First-principles data

- a free-standing (100) film of 6 cation layers cut from polar orthorhombic (Pca21) ZrO2, polar axis c, with 1 × (O replaced by 2 F) on each face per 26 Å² cell: r2SCAN+rVV10 (remark: not checked against measurements) mean metal–ligand bond distance ⟨d⟩ in metal layer 1 numbered from the surface and averaged over the two faces 2.094 Å, mean metal–ligand bond distance ⟨d⟩ in metal layer 2 numbered from the surface and averaged over the two faces 2.141 Å, mean metal–ligand bond distance ⟨d⟩ in metal layer 3 numbered from the surface and averaged over the two faces 2.145 Å
- rutile cell of 16 TiO<sub>2</sub> formula units in which silicon replaces 1 of the titanium atoms, stress-free, space group Fmmm, the ideal rutile cell's axes a ≤ b, single domain at 0 K and fixed strain: LDA (remark: the same calculation in r2SCAN+rVV10 missed its lab check; functionals disagree on whether it's polar; undoped rutile TiO2 comes out much too soft) dielectric constant along c between fields of ±1 MV/cm 195, field-induced polarization at 1 MV/cm along the c axis 17.16 μC/cm², energy-storage density W at E = 1 MV/cm (E ∥ c) 7.49 J/cm³
- t-hafnium oxide, Ca at the Hf position (CaHf), growth conditions chosen to minimise the dopant's formation energy, chemical potentials of -5.88 eV (Ca) and -9.07 eV (Hf) referenced to the elements: r2SCAN with HSE06 band edges (remark: not checked against measurements) formation energy in the 0 charge state with the Fermi level at the valence band maximum 3.12 eV, formation energy in the -2 charge state with the Fermi level at the valence band maximum 5.61 eV, formation energy with the Fermi level at midgap -0.76 eV
- HI adsorbed on Si-terminated NbSi2(10-12): optB88-vdW//rev-vdW-DF2 (remark: the same calculation in rev-vdW-DF2 missed its lab check on binding energies) Gibbs adsorption energy within the harmonic approximation at 200 °C and 10 Pa 0.70 eV, Gibbs adsorption energy within the harmonic approximation at 300 °C and 10 Pa 0.92 eV, Gibbs adsorption energy within the harmonic approximation at 400 °C and 10 Pa 1.13 eV
- gaseous MoO2S, name: dioxosulfidomolybdenum: ωB97M-V//ωB97X-D3(BJ) Mo(4d) character of the attached electron's orbital at the anion's equilibrium geometry 62 %, Mo(5s) character of the attached electron's orbital at the anion's equilibrium geometry 19 %, O(2p) character of the attached electron's orbital at the anion's equilibrium geometry 14 %, root-mean-square (RMS) radius of the orbital occupied by the extra electron in the geometry-optimized anion 1.5 Å
- 2H-aluminum nitride, Cl at the N position (ClN), each chemical potential set to the energy per atom of the pure element: r2SCAN with HSE06 band edges (remark: not converged with the cell's size; not checked against measurements) formation energy with the Fermi level at midgap 3.63 eV, equilibrium charge state for a mid-gap Fermi level 2 e
- gas-phase reaction e + CH<sub>3</sub>OO → CH<sub>3</sub>⁺ + O<sub>2</sub> + 2e, parent molecule: methylperoxyl radical: r2SCAN-D4//ωB97X-D3(BJ) (remark: not checked against measurements) thermochemical onset at 0 K 11.21 eV
- zinc-blende SiGe, Au interstitial defect (Au<sub>i</sub>), atomically ordered alloy, minimum-energy site along the migration pathway: r²SCAN (remark: a rival form or path lies close; not checked against measurements) relaxation volume ΔV<sub>rel</sub> of the -1 charge state, Fermi energy at the valence band edge 18.4 Å^3, V<sub>rel</sub> (q = -1, E<sub>F</sub> = CBM) 21.2 Å^3
- thermal ALD of TiAl on Al-terminated γ-TiAl(110) from TiCl4, then Al(CH3)3, doses: 10 Pa for 2 s then 100 Pa for 10 s, with 5 s purges: a mean-field microkinetic model on optB88-vdW//rev-vdW-DF2 (worse than guessing on published processes) (remark: this model missed its lab check; saturation is unsure, as dense layers rebuild the surface; no growth of TiAl, with solid C favoured; that may be false, as this functional puts deposition too far uphill; not yet steady) net areal density of Al atoms added per cycle at 400 °C 0.067 atoms/nm², net areal density of Ti atoms added per cycle at 400 °C 0.00 atoms/nm²
- beta-gallium oxide (space group C2/m), H-O pair (H<sub>i</sub>–O<sub>i</sub>), most stable configuration of each charge state: r²SCAN (remark: not checked against measurements) (+/-) transition level above the valence band 1.62 eV, pressure coefficient of the (+1/-1) transition level relative to the valence band maximum 17 meV/GPa, pressure dependence of the (+1/-1) level depth below E<sub>C</sub>, d(E<sub>C</sub> − E<sub>T</sub>)/dP 28 meV/GPa
- amorphous In-Ga-Zn oxide (In:Ga:Zn = 4:2:3), O atom (of a hydroxyl; neighbours Zn at 2.02 Å (which has 4 O), In at 2.21 Å (6 O), Zn at 2.26 Å (5 O); H at 0.970 Å; 0.97 Å from the defect) at interstitial H (charge +1; as a hydroxyl; nearest metals Zn at 2.5 Å, Zn at 2.7 Å, Zn at 2.8 Å, In at 2.9 Å and Ga at 3.6 Å): r²SCAN (remark: not checked against measurements; a learned potential made the glass; without the cell's charged background, about 0.2 eV higher per unit of positive charge; with the core hole its sign may differ) initial-state chemical shift of the O 1s binding energy from its mean in the defect-free film 0.91 eV, initial-state oxygen 1s core-electron binding energy minus that of the same atom without the defect 1.19 eV
- bixbyite indium oxide, C-N pair (CO–NO), charge state +3, C1 symmetry: r²SCAN d(C–N) at the defect 1.290 Å, total spin moment m<sub>spin</sub> 0 μ_B
- Pca2_1 Hf<sub>0.5</sub>Zr<sub>0.5</sub>O<sub>2</sub> (111) slab in vacuum (5 cation layers), c is the polar axis, cation planes alternate between Hf and Zr, in-plane strain +1.5% (biaxial), nothing adsorbed: r2SCAN+rVV10 (remark: not checked against measurements) fraction of the bulk polar displacement present at the slab centre, along the bulk polar direction 77 %, in-plane polar displacement of cations relative to anions at the film centre (magnitude) 0.212 Å, cation off-centering with respect to the anion sublattice in the middle of the film, toward the positive face 0.057 Å
- TiF<sub>4</sub> on the TiN(111) surface passivated by a complete layer of NH where the next N layer would be, molecular adsorption, coverage 1.08 nm⁻²: r2SCAN+rVV10 (remark: an idealized termination) adsorption-induced deformation energy of the surface 1.10 eV, distortion energy of the adsorbate, E<sub>dist</sub>,ads 2.61 eV, interaction term of the adsorption energy, with adsorbate and surface in their deformed geometries -4.48 eV, nonlocal dispersion contribution to the adsorption energy -0.34 eV, ΔE<sub>ZPE</sub> on adsorption 0.01 eV, highest harmonic vibrational frequency of the adsorbate 667 1/cm
- low-density a-InGaZnO<sub>4</sub> (ρ = 5.24 g/cm³), In atom (bonded to 4 O; to 6 O without the defect; 2.53 Å from the defect) at an O vacancy (charge +2; the missing O was bonded to 2 In and 2 Zn; nearest metals Zn at 2.3 Å, In at 2.5 Å, Zn at 3.1 Å, Ga at 3.3 Å and In at 3.3 Å): r²SCAN (remark: such values missed their lab check, which had only other elements; a learned potential made the glass; the sign means little, as η is near 1) ¹¹⁵In NMR quadrupolar coupling parameter C_Q 174 MHz, quadrupolar asymmetry 0.98
- dissociation of adsorbed CH<sub>3</sub>CH<sub>2</sub>CH<sub>2</sub>CH<sub>2</sub> into CH<sub>3</sub>CH<sub>2</sub>CH<sub>2</sub>CH* and H* on Si-terminated CoSi<sub>2</sub>(111): rev-vdW-DF2 stretched C-H bond length in the TS geometry (bond breaking) 1.74 Å, absolute value of the transition-state imaginary frequency, frozen slab 595 1/cm, net Bader charge of the adsorbate at the transition state -0.88 e, zero-point energy correction to the forward activation energy -0.15 eV
- zirconium-doped β-Ga<sub>2</sub>O<sub>3</sub> (C2/m) at a doping level of 9.5×10²⁰ cm⁻³ (2.5% of the gallium sites), neutral dopant in a periodic supercell, site coordinated by 6 O, undoped r2SCAN lattice parameters, without SOC: TASK on r2SCAN geometries (remark: not checked against measurements) mean energy E<sub>d</sub> − E<sub>v</sub> of the Zr-derived d level within the conduction band 5.84 eV, lower edge of the Zr d level in the conduction band relative to the VBM 5.61 eV, upper edge of the zirconium d resonance in the conduction band with respect to the valence-band maximum 6.04 eV, Zr d-level filling in the conduction band 0.0 %, Zr site-projected character of the CB-resonant Zr d state 69 %
- gas-phase reaction NiF2 + SiH4 → NiHF + SiH3F: PBE0-D3(BJ) (remark: not checked against measurements) enthalpy of reaction at 298 K -18.0 kJ mol⁻¹, reaction entropy at a temperature of 298 K and a pressure of 1 bar 26 J/(mol K)
- NO bound to hydroxylated bixbyite-phase Y<sub>2</sub>O<sub>3</sub>(111), areal density of bridging OH 3.1/nm², molecular adsorption, coverage 0.52 nm⁻²: HSE06-D3//r2SCAN+rVV10 (remark: not checked against measurements) adsorption energy (negative if bound) -0.47 eV
- uncovered (111) face of iridium, surface Ir atom (bonded to 9 Ir, and to Al of the adsorbate; level with the adsorbate-free surface's top heavy atom; one of 2 alike) beside reacted AlHMe2 (split into CH3Al (on Ir), H (on Ir) and CH3 (on Ir)), at a coverage of 0.98/nm²: r2SCAN+rVV10 (remark: other products may be lower) smallest bond length d(Ir–Ir) 2.65 Å, d<sub>max</sub>(Ir–Ir) 2.82 Å, Ir–Al(ads) bond length 2.48 Å
- gas-phase reaction Hf(NMe2)3(OMe) → Hf(NMe2)2(OMe) + NMe2: a collision-limit estimate on PBE0-D3(BJ) (remark: not checked against measurements) log10 of the upper-bound first-order rate constant (s⁻¹) in the high-pressure limit at 200 °C -20.6, log10 of the upper-bound first-order rate constant (s⁻¹) in the high-pressure limit at 300 °C -13.4, log10 of the upper-bound first-order rate constant (s⁻¹) in the high-pressure limit at 400 °C -8.5
- a-SiO<sub>2</sub> with an OH site density of 4.1 sites/nm², reaction O-H* + HfI4 → O-HfI3* + HI at a full inhibitor layer of butylphosphonic acid (bound by BuPO3H2 + OH* → PC4H10O3* + H2O; 3.4 per nm²), lateral cell area 1.45 nm², under 10 Pa of gas: transition-state theory on ωB97M-V//r2SCAN+rVV10 (remark: not checked against measurements; an unconfirmed saddle; one patch of a glass that a learned potential made; the separated products may be too high; the slab has a lower form; with estimated vibrations) common logarithm of the net per-site reaction rate in s⁻¹ at 150 °C, competition from other reactions ignored -19.5, common logarithm of the net per-site reaction rate in s⁻¹ at 250 °C, competition from other reactions ignored -13.3, common logarithm of the net per-site reaction rate in s⁻¹ at 350 °C, competition from other reactions ignored -9.1
- dissociative ionization of gaseous Zr(OH) to Zr + OH⁺ + 2 e⁻ by electron impact: ωB97M-V//ωB97X-D3(BJ) (remark: not checked against measurements; an atom's spin-orbit lowering may be too small) thermochemical onset at 0 K 18.16 eV
- 2H-WS2 (space group P63/mmc), interstitial K: r2SCAN+rVV10 with HSE06 band edges (remark: a lower state may be missing) highest stable defect charge state 1 e, lowest charge state that is stable 0.00 e
- ScGe (scandium monogermanide) (space group Cmcm), J ∥ [001] on (100), single crystal, Fuchs-Sondheimer-type diffuse surfaces with p = 0: r2SCAN + a Boltzmann size-effect model (remark: not checked against measurements; its bulk resistivity comes from a calculation that missed its lab check) thin-film resistivity at 295 K and 5 nm thickness 14.4 μΩ cm, thin-film resistivity at 295 K and 10 nm thickness 12.7 μΩ cm, thin-film resistivity at 295 K and 20 nm thickness 11.8 μΩ cm
- tetragonal pentamolybdenum trisilicide (space group I4/mcm), J ∥ [100] on (001), single crystal, Fuchs-Sondheimer-type diffuse surfaces with p = 0: r2SCAN + a Boltzmann size-effect model (remark: not checked against measurements; its bulk resistivity comes from a calculation that missed its lab check) ρ(295 K) of a square wire, w = h = 5 nm 73.2 μΩ cm, ρ(295 K) of a square wire, w = h = 10 nm 55.5 μΩ cm, ρ(295 K) of a square wire, w = h = 20 nm 47.1 μΩ cm
- step BH<sub>3</sub>* + Cl* → BH<sub>2</sub>* + HCl* on Mo(110) with a preadsorbed Cl coverage of 5.3 nm⁻², A = 1.12 nm²: r2SCAN+rVV10//rev-vdW-DF2 (remark: the same calculation in rev-vdW-DF2 missed its lab check on clean surfaces' barriers; the layer rearranges into a higher form than its reference, and a lower one may exist) activation energy E<sub>a</sub> (reference: reactants adsorbed separately) 2.11 eV
- NiSi<sub>2</sub> (nickel disilicide) (space group Fm-3m), vacancy-mediated Ni self-diffusion jump, jump vector (0, 0.5, 0.5) in fractional coordinates, jump length 3.81 Å: r2SCAN + a wind-force scattering model (remark: this method missed its lab check; the real crystal may never be dilute in its defects; may depend on the cell's size; its sign is often wrong in transition metals; the jump passes through an intermediate minimum) electromigration wind-force coefficient K, Z*<sub>wind</sub> × ρ, with j parallel to the jump vector (negative = force in the direction of electron flow) -237 μΩ cm
- gaseous GeMeCl3⁺, doublet, cation of: trichloro(methyl)germane: ωB97X-D3(BJ) distance between the germanium and carbon atoms 2.256 Å, r(Ge-Cl) (center to ligand) 2.068 Å, θ(C–Ge–Cl) 100 deg, Cl–Ge–Cl angle 117 deg
- amorphous Si<sub>3</sub>N<sub>4</sub> film surface with NH<sub>2</sub> and NH site densities of 4.3 and 4.3 nm⁻², respectively, inhibitor layer of benzenethiol (bound by PhSH + NH2* → C6H5S* + NH3), supercell area of 1.16 nm²: r2SCAN+rVV10 (remark: this method missed its lab check on layers' densities and losses; one patch of a glass that a learned potential made; the slab has a lower form; this layer may not form) reaction energy per additional molecule on increasing the coverage from 0 to 0.9 nm⁻² -0.42 eV, reaction energy per additional molecule on increasing the coverage from 0.9 to 1.7 nm⁻² -0.37 eV, reaction energy per additional molecule on increasing the coverage from 1.7 to 2.6 nm⁻² -0.27 eV, reaction energy per additional molecule on increasing the coverage from 2.6 to 3.4 nm⁻² 0.13 eV, reaction energy per additional molecule on increasing the coverage from 3.4 to 4.3 nm⁻² 0.93 eV
- pristine Si(001)(2×1), band of the antisymmetric Si-H stretch of SiH2 bonded to two Ge (one mode per cell) at the reacting site after the step SiH2(g) → SiH2* (at the two atoms of one dimer (bare Ge and bare Ge)), simulation cell of 2.4 nm²: r2SCAN+rVV10 (remark: the product may have lower forms) harmonic vibrational frequency 2236 1/cm, Morse-estimated fundamental ν<sub>01</sub> 2158 1/cm, harmonic wavenumber after deuteration (H → D) 1619 1/cm
- isolated neutral F–K diatomic system, spin treatment: unrestricted, state: lowest found: scalar-relativistic r2SCAN net number of unpaired electrons at 0.45 Å 2, net number of unpaired electrons at 0.5 Å 2, net number of unpaired electrons at 0.6 Å 0.00, net number of unpaired electrons at 0.7 Å 0.00, net number of unpaired electrons at 0.8 Å 0.00, net number of unpaired electrons at 0.9 Å 0.00